Calculated properties

compound & system & theory & remark & result \\
\hline
α-quartz SiO$_2$(0001) with 9.7 geminal silanols per nm² after 6.3 OH per nm² were exchanged for F & one impact of a neutral 50 eV Ar atom, incident along the normal, aimed at a point 0.1 Å from the highest Si atom, on a line that passes 1.10 Å from F 0.1 Å above the top and 1.50 Å from O 0.4 Å below the top, slab at 0 K, depths below the host's highest atom, negative above it & r²SCAN molecular dynamics & one trajectory, not a mean & distance from the projectile to its nearest atom (at 0.8 fs) 3.24 Å; distance from the projectile to its nearest atom (at 5 fs) 2.64 Å; distance from the projectile to its nearest atom (at 9.2 fs) 2.08 Å; distance from the projectile to its nearest atom (at 13.6 fs) 1.65 Å; distance from the projectile to its nearest atom (at 18.6 fs) 1.67 Å; distance from the projectile to its nearest atom (at 22.2 fs) 1.48 Å \\
Si0.5Ge0.5(100)-(2×1), with one Cl on each dimer atom & one impact of a neutral 35 eV Ar atom, incident along the normal, aimed at a point 0.1 Å from the middle of the widest gap between the top atoms, on a line that passes 1.85 Å from Ge 1.2 Å below the top and 0.23 Å from Ge 2.5 Å below the top, slab at 0 K, depths below the host's highest atom, negative above it & r²SCAN molecular dynamics & one trajectory, not a mean & distance from the projectile to its nearest atom (at 234.2 fs) 4.11 Å \\